Calculated properties

crystal  space group  system  method  remark  formation energy [eV]
rock-salt ZnO  Fm-3m, #225  neutral H in an interstitial position, supercell of 32 atoms, under zinc-rich conditions  PET-OMat-S+D3(BJ) (machine-learned potential)  -  1.7
monoclinic HgCd5S6  Pm, #6  neutral vacancy on the S sublattice (site 4 of 6), pure-element reservoirs, 24-atom supercell  PBEsol  -  2.1
hexagonal MoWS2Se2  P-6m2, #187  neutral interstitial Se, pure-element reservoirs, 24-atom supercell  r2SCAN  doubtful: it includes the strain energy of another functional's geometry  4.6
cubic Nb2PbBaO6  Fm-3m, #225  neutral antisite Pb on the Nb sublattice, pure-element reservoirs, 30-atom supercell  PBEsol  -  4.3
orthorhombic TaScO4  Cmmm, #65  neutral vacancy on the O sublattice (next to 1 Sc and 2 Ta), -1.6% equibiaxial strain parallel to (001) ({001} of the underlying tetragonal lattice), 24-atom simulation cell, pure elements as reservoirs  PBE  doubtful: it includes the strain energy of another functional's geometry  6.3
Cu3Au-type Rh3Hf  -  neutral vacancy on the Rh sublattice, supercell of 32 atoms, under rhodium-rich conditions  TPSS  doubtful: it includes the strain energy of another functional's geometry  3.0
monoclinic AlGa5P2As4  Pm, #6  neutral antisite Al on the P sublattice (next to 1 Al and 3 Ga), pure-element reservoirs, 24-atom supercell  LDA  doubtful: it includes the strain energy of another functional's geometry  2.7
triclinic SnGeSb4Te8  P1, #1  neutral vacancy on the Te sublattice (site 3 of 8), pure-element reservoirs, 28-atom supercell  PBE  doubtful  1.4
tetragonal BP  I-4m2, #119  neutral vacancy on the B sublattice, +1.6% biaxial (001) strain, 32-atom supercell, P-rich conditions  PBE  -  3.1
orthorhombic HfGeO4  Cmmm, #65  neutral vacancy on the Ge sublattice, pure-element reservoirs, 24-atom supercell  PBE  -  10.1
trigonal PdK2C2  P-3m1, #164  neutral vacancy on the C sublattice, pure-element reservoirs, 30-atom supercell  MS2  doubtful: it includes the strain energy of another functional's geometry  3.3
rhombohedral Al3GaMg2O8  R-3m, #166  neutral antisite Al on the Mg sublattice, pure-element reservoirs, 28-atom supercell  r2SCAN  -  2.7
tetragonal Al8CuPtW2  P4/mmm, #123  neutral vacancy on the W sublattice (next to 8 Al and 2 Pt), pure-element reservoirs, 24-atom supercell  MACE-MPA-0 (machine-learned potential)  -  0.9
HfO2  Pca21  neutral Hf vacancy, 24-atom cell, Hf-rich  r2SCAN  -  17.1
benitoite (TiBaSi3O9)  -  neutral H in an interstitial position, pure-element reservoirs, 28-atom supercell  LDA  doubtful: it includes the strain energy of another functional's geometry  1.2
cubic ZnSe  -  neutral interstitial Zn, supercell of 32 atoms, under selenium-rich conditions  PBEsol  -  4.1